Computed values

[DFT (r2SCAN)] Mn3Fe5 (Cmmm): calculated band gap = 0.0 eV
[DFT (r2SCAN)] LaTi₂Ir₂ (I4/mmm, No. 139), (103) facet: surface energy = 1.7 J/m²